First-principles data

With r²SCAN, we obtain for monoclinic Ba4GdTc3O12 (C2/m, No. 12) a states at the Fermi level of 0.20 per eV per atom. With r²SCAN, we obtain for orthorhombic La2Pt3 (Cmce, No. 64) a states at the Fermi level of 0.45 per eV per atom. With r²SCAN, we obtain for monoclinic Pd3CuZn6 (P2_1/m, No. 11) a states at the Fermi level of 0.29 per eV per atom. Calculations on monoclinic Ru2Rh3Pt4 (C2/m, No. 12) with r²SCAN yield a states at the Fermi level of 1.18 per eV per atom. Calculations on monoclinic Sr8Ag2Zn (Cm, No. 8) with r²SCAN yield a states at the Fermi level of 0.70 per eV per atom. With r²SCAN, we obtain for monoclinic Ta3Nb3Pd2 (C2/m, No. 12) a states at the Fermi level of 0.86 per eV per atom. Calculations on tetragonal Sr5BiNi2O10 (I4/mmm, No. 139) with r²SCAN+U yield a states at the Fermi level of 0.15 per eV per atom. With r²SCAN, we obtain for tetragonal PrMg12 (I4/mmm, No. 139) a states at the Fermi level of 0.36 per eV per atom. Calculations on tetragonal ScNiIrSi2 (I-4m2, No. 119) with r²SCAN yield a states at the Fermi level of 0.45 per eV per atom. With r²SCAN, we obtain for rhombohedral Sr2Ag2Zn15 (R-3m, No. 166) a states at the Fermi level of 0.32 per eV per atom. With r²SCAN, we obtain for Sc3Ir2PdSn3 (P-62m) a states at the Fermi level of 0.18 per eV per atom. Calculations on Ag4AuSe2 (Cc) with r²SCAN yield a states at the Fermi level of 0.34 per eV per atom. Calculations on Mn2Pd2Au3 (C2/m) with r²SCAN yield a states at the Fermi level of 0.27 per eV per atom. Calculations on tetragonal NiPdIn4 (I4/mcm, No. 140) with r²SCAN yield a states at the Fermi level of 0.43 per eV per atom. Calculations on orthorhombic Ta3Mo2Rh (Cmmm, No. 65) with r²SCAN yield a states at the Fermi level of 0.38 per eV per atom. Calculations on monoclinic Ni11In5 (P2/m, No. 10) with r²SCAN yield a states at the Fermi level of 0.62 per eV per atom.